{"formula": "K₂AgBi", "sg": "No. 63", "xc": "r²SCAN with spin-orbit coupling", "spin splitting at the conduction edge in r2SCAN [meV]": 0.000, "spin splitting at the valence edge in r2SCAN [meV]": 0.000, "linear coefficient of the conduction edge's spin splitting in r2SCAN [eV Å]": 0.00, "linear coefficient of the valence edge's spin splitting in r2SCAN [eV Å]": 0.00, "valley splitting of the valence edge in r2SCAN [meV]": 0.000}
{"formula": "TiGa₂Si", "sg": "No. 139", "xc": "r2SCAN", "density [g/cm³]": 6.03, "energy above competing phases [meV/atom]": 117, "cohesive energy [eV/atom]": 4.04, "states at Fermi level [per eV per atom]": 0.50}
{"formula": "BiThTe", "sg": "No. 129", "xc": "phonons alone in PBEsol, at 300 K", "mean free path of electrons at 300 K [nm]": 11.5}
{"formula": "LuAgS₂", "sg": "No. 160", "xc": "r2SCAN", "density [g/cm³]": 6.38, "energy above competing phases [meV/atom]": 18, "cohesive energy [eV/atom]": 4.77}
{"formula": "Ac₂MgThO₆", "sg": "No. 14", "xc": "r2SCAN", "density [g/cm³]": 8.58, "energy above competing phases [meV/atom]": 135, "cohesive energy [eV/atom]": 6.69}
{"formula": "MoBeB", "sg": "No. 63", "xc": "r2SCAN", "net moment [μB per atom]": 0.00}
{"formula": "In₂TeSe₂", "sg": "No. 9", "xc": "r²SCAN+rVV10", "hole mass in the heaviest direction [mₑ]": 1.93, "holes' distance to the next band at their edge [eV]": 0.09, "electrons' least distance to the next band, among the states near their edge [eV]": 0.38, "holes' least distance to the next band, among the states near their edge [eV]": 0.02}
{"formula": "ScTaN2", "sg": "P63/mmc", "xc": "r2SCAN", "transmittance of daylight through a film 200 nm thick [%]": 0.0}
{"formula": "TiNbB₄", "sg": "No. 71", "xc": "r2SCAN", "volume [Å³ per atom]": 8.9}
{"formula": "K₂TlAsS₃", "sg": "No. 8", "case": "temperature: 300", "xc": "self-consistent phonons (a learned potential corrected by r²SCAN+rVV10, on DFT's structure as the potential relaxed it when warm)", "lowest static frequency in the superlattice at 300 K by SCPH in a potential corrected to r2SCAN [cm⁻¹]": 22, "static frequency of the softest mode that doubles the cell at 300 K by SCPH in a potential corrected to r2SCAN [cm⁻¹]": 23, "static frequency of the lowest optical mode at Γ at 300 K by SCPH in a potential corrected to r2SCAN [cm⁻¹]": 52, "static frequency of the lowest optical mode at Γ, if it's polar, at 300 K by SCPH in a potential corrected to r2SCAN [cm⁻¹]": 52, "anharmonicity σ at 300 K by SCPH in a potential corrected to r2SCAN": 0.26, "volume at 300 K by SCPH in a potential corrected to r2SCAN [Å³ per atom]": 27.87}
{"formula": "PbBeSiO₄", "sg": "No. 8", "xc": "Boltzmann equation in r²SCAN", "share of the lattice thermal conductivity that is tunnelling between modes at 300 K by the Boltzmann equation in r2SCAN [%]": 9, "mean lattice thermal conductivity in r2SCAN at 300 K [W/(m K)]": 3.38, "ratio of the best direction's lattice thermal conductivity to the worst's at 300 K by the Boltzmann equation in r2SCAN": 1.76, "lattice thermal conductivity in its worst direction at 300 K by the Boltzmann equation in r2SCAN [W/(m K)]": 2.49, "mean width of the phonons, as a share of their frequency, at 300 K by the Boltzmann equation in r2SCAN [%]": 3.6}
{"formula": "HgGa3", "sg": "Pm-3m", "xc": "r²SCAN+rVV10", "energy of formation [eV per atom]": 0.18}
{"formula": "SrBiO2I", "sg": "Cmcm", "xc": "r2SCAN", "density [g/cm³]": 6.48, "energy above competing phases [meV/atom]": -95, "cohesive energy [eV/atom]": 4.22}
{"formula": "Na₃NbO₄ (trisodium niobate)", "sg": "No. 12", "xc": "r2SCAN", "energy of formation [eV per atom]": -2.44}
{"formula": "Na₂Ca(CO₃)₂", "sg": "No. 1", "xc": "r2SCAN", "energy above competing phases [meV/atom]": 36}
{"formula": "YCdPb", "sg": "P-62m", "xc": "r2SCAN", "energy of formation [eV per atom]": -0.39}